{"compound": "Al(iPr-amd)I2 adsorbed on Al-terminated θ-CuAl2(001)", "system": "iPr-amd: N,N'-diisopropylacetamidinate", "method": "r2SCAN+rVV10//rev-vdW-DF2", "remark": "the same calculation in rev-vdW-DF2 missed its lab check on binding energies; some starts fell apart, so it may be short-lived", "ΔG_ads (harmonic approximation, 200 °C, 10 Pa) [eV]": 0.20}
{"compound": "MoOBr adsorbed on Mo/Si-terminated tetragonal MoSi2(110)", "method": "r2SCAN+rVV10//rev-vdW-DF2", "remark": "the same calculation in rev-vdW-DF2 missed its lab check on binding energies", "ΔG_ads (harmonic approximation, 200 °C, 10 Pa) [eV]": -3.93, "ΔG_ads (harmonic approximation, 300 °C, 10 Pa) [eV]": -3.63, "ΔG_ads (harmonic approximation, 400 °C, 10 Pa) [eV]": -3.33}
{"compound": "CH3F on the Si/Ti-terminated C54 TiSi2(131) surface (a < b < c setting)", "method": "rev-vdW-DF2", "remark": "this method missed its lab check on binding energies", "ΔG_ads (harmonic approximation, 200 °C, 10 Pa) [eV]": 0.29, "ΔG_ads (harmonic approximation, 300 °C, 10 Pa) [eV]": 0.51, "ΔG_ads (harmonic approximation, 400 °C, 10 Pa) [eV]": 0.72}
{"compound": "Al(C2H5)2(EtCp) adsorbed on Al-terminated NiAl(100)", "method": "rev-vdW-DF2", "remark": "this method missed its lab check on binding energies; an adsorbate's ring lies on the surface, and has nearly left its metal; some starts fell apart, so it may be short-lived", "ΔG_ads (harmonic approximation, 200 °C, 10 Pa) [eV]": -1.36, "ΔG_ads (harmonic approximation, 300 °C, 10 Pa) [eV]": -1.01, "ΔG_ads (harmonic approximation, 400 °C, 10 Pa) [eV]": -0.68}
{"compound": "CH3I adsorbed on the ZrAl3(110) surface, D0₂₃ structure, Al-terminated", "method": "rev-vdW-DF2", "remark": "this method missed its lab check on binding energies", "ΔG_ads (harmonic approximation, 200 °C, 10 Pa) [eV]": 0.58, "ΔG_ads (harmonic approximation, 300 °C, 10 Pa) [eV]": 0.79, "ΔG_ads (harmonic approximation, 400 °C, 10 Pa) [eV]": 1.00}
{"compound": "Al(Me-amd)Cl2 adsorption on the Al/Ru-terminated (110) surface of RuAl", "system": "Me-amd: N,N'-dimethylacetamidinate", "method": "optB88-vdW//rev-vdW-DF2", "remark": "the same calculation in rev-vdW-DF2 missed its lab check on binding energies", "ΔG_ads (harmonic approximation, 200 °C, 10 Pa) [eV]": -0.60, "ΔG_ads (harmonic approximation, 300 °C, 10 Pa) [eV]": -0.28, "ΔG_ads (harmonic approximation, 400 °C, 10 Pa) [eV]": 0.03}
{"compound": "Al(CH3)2Cl* on Al-terminated Ni2Al3(10-11)", "method": "RPBE//rev-vdW-DF2", "remark": "the same calculation in rev-vdW-DF2 missed its lab check on binding energies", "ΔG_ads (harmonic approximation, 200 °C, 10 Pa) [eV]": 0.44, "ΔG_ads (harmonic approximation, 300 °C, 10 Pa) [eV]": 0.72, "ΔG_ads (harmonic approximation, 400 °C, 10 Pa) [eV]": 0.99}
{"compound": "CHCCCH/Rh(100) adsorption system", "method": "r2SCAN+rVV10//rev-vdW-DF2", "remark": "the same calculation in rev-vdW-DF2 missed its lab check on binding energies", "ΔG_ads (harmonic approximation, 200 °C, 10 Pa) [eV]": -4.23, "ΔG_ads (harmonic approximation, 300 °C, 10 Pa) [eV]": -3.95, "ΔG_ads (harmonic approximation, 400 °C, 10 Pa) [eV]": -3.66}
{"compound": "Al(CH3CH(CH2)CH3)2I adsorbed on Al/Cu-terminated η2-CuAl(001) (axes b < c < a)", "method": "optB88-vdW//rev-vdW-DF2", "remark": "the same calculation in rev-vdW-DF2 missed its lab check on binding energies", "ΔG_ads (harmonic approximation, 200 °C, 10 Pa) [eV]": -0.60, "ΔG_ads (harmonic approximation, 300 °C, 10 Pa) [eV]": -0.30, "ΔG_ads (harmonic approximation, 400 °C, 10 Pa) [eV]": 0.00}